Simulation summary

harmonic transition-state theory on RPBE//rev-vdW-DF2 run on reaction Ru(dmpd)2* → Ru(dmpd)* + dmpd* on Ru(0001) precovered with 7.5 O per nm², 1.59 nm² cell, dmpd: 2,4-dimethylpentadienyl (remark: the barrier may be far too high, as the path may not begin at the reactant's lowest pose; any barrier to entering the layer is left out; DFT didn't follow the whole path; the saddle is mainly another motion than the bond's breaking; may be too fast, as any rise to the separated fragments isn't counted) finished: log₁₀ of the reaction probability per gas-surface collision at 300 °C, without blocking by the layer = -28.8
harmonic transition-state theory on RPBE//rev-vdW-DF2 run on loss of one H atom from adsorbed (CH3)3CNH2 to the Ir(111) surface, leaving CH3C(CH2)(CH3)NH2* and H*, at a PF3 precoverage of 2.9 per nm², 1.03 nm² cell (remark: any barrier to entering the layer is left out; may be too fast, as any rise to the separated fragments isn't counted) finished: log₁₀ of the reaction probability per gas-surface collision at 300 °C, without blocking by the layer = -12.6
harmonic transition-state theory on optB88-vdW//rev-vdW-DF2 run on MoF5* dissociation to MoF4* + F* on O/Mo(110) with 10.7 O atoms/nm², 1.12 nm² cell (remark: the same calculation in rev-vdW-DF2 missed its lab check on clean surfaces' barriers; the layer has a lower arrangement that the search missed; the barrier may be too high, as the path starts above the reactants' lowest state; the layer rearranges into a higher form than its reference, and a lower one may exist; may be too fast, as any rise to the separated fragments isn't counted) finished: log₁₀ of the reaction probability per gas-surface collision at 300 °C, without blocking by the layer = 0.0
harmonic transition-state theory on optB88-vdW//rev-vdW-DF2 run on the reaction HCHO* → HCO* + H* on Rh(111) precovered with 1.9 (Cp) per nm², 1.57 nm² cell (remark: the same calculation in rev-vdW-DF2 missed its lab check on clean surfaces' barriers; any barrier to entering the layer is left out) finished: log₁₀ of the reaction probability per gas-surface collision at 300 °C, without blocking by the layer = 0.0
harmonic transition-state theory on rev-vdW-DF2 run on the reaction SiH2Cl2* → SiH2Cl* + Cl* on Si-terminated TaSi2(10-12) precovered with 17.7 Ta per nm², 1.53 nm² cell (remark: this method missed its lab check on clean surfaces' barriers; the layer has a lower arrangement that the search missed; the surface itself rearranges; further bonds break past the saddle) finished: log10 of the reactive uptake coefficient per gas-surface collision at T = 300 °C = 0.0